Computed values

Calculations on Li₄CuP₆O₁₈ (space group P1) with r2SCAN+U yield a volume of 13.5 Å3/atom.
Calculations on LaAcTh₂Sb₄ (space group P2/m) with r2SCAN+rVV10 yield a volume of 34.2 Å3/atom.